Computed values

* Zr6CoIn2 (P-62m): PET-OMat-S (machine-learned potential) bulk modulus K 92 GPa
* Zn4STe3 (Cm): evGW@r2SCAN photon energy at which the absorption coefficient reaches 10 μm⁻¹ 3.757 eV, reflectance at 589 nm 23.27 %, optical constant n at 589 nm 2.864, extinction coefficient k at 589 nm 0.027, optical constant n at 193 nm 2.629, extinction coefficient k at 193 nm 3.007
* Fe3CoP4 (Pm): r2SCAN density of states within about 0.4 eV of the Fermi energy 0.344 states/eV per atom, spin polarization ratio near the Fermi energy -23.15 %, maximum local spin moment 0.630 μ_B
* Lu3Te2SeH3 (R32): SCAN+rVV10 formation energy -1.26 eV atom⁻¹
* Rb2TlBr3 (Immm): PBEsol calculated lowest direct band-gap energy E_dir 3.647 eV
* Nb4ZnC2P (P-6m2), Au substituting for Zn, 1 in 4: r2SCAN energy of substitution -0.18 eV
* BaPt2Zn4 (P42/mnm): r2SCAN-L density of states within about 0.4 eV of the Fermi energy 0.295 states/eV per atom
* Pt6Ni2Al (C2/m): EAM (force field) shear modulus (VRH average) 67.10 GPa, Young's modulus (Voigt–Reuss–Hill average) 184.2 GPa, polycrystalline Poisson's ratio ν (Hill average) 0.373, longitudinal acoustic velocity (polycrystalline average) 4.377 km s⁻¹, speed of sound (shear waves, polycrystal) 1.971 km s⁻¹, elastic-constant Debye temperature T_D 274.3 K
* Ca2AuO2Br (R-3m): MACE-MPA-0 (machine-learned potential) bulk modulus K 57 GPa
* Rh3CuZn2 (Cmmm), (010) surface, 6.3 Å film: r2SCAN density of states within about 0.2 eV of the Fermi energy 1.024 states/eV per atom
* TaTiSi2 (R-3m), (11-20) surface, 3.6 Å film: BLYP (remark: doubtful: it includes the strain energy of another functional's geometry) E_surf 1.32 J/m2
* MgCu2SiSe4 (Pmn21), B substituting for Si, 1 in 4: r2SCAN energy of substitution 1.30 eV
* Cu7Zn2 (P-62m), (10-10) surface, 18.0 Å film: MACE-MPA-0 (machine-learned potential) E_surf 1.11 J/m2
* HfNb2V3N6 (P3m1), neutral Hf vacancy, 48-atom cell, from the pure elements: HSE06 (remark: doubtful: it includes the strain energy of another functional's geometry) E_f 1.31 eV
* CaMg6Cu6 (C2/m), neutral V_Mg (site 3 of 3), 26-atom cell: HSE06 density of states within about 0.4 eV of the Fermi energy 0.335 states/eV per atom
* Ag2SiS3 (P21/c): PBEsol formation energy -0.38 eV atom⁻¹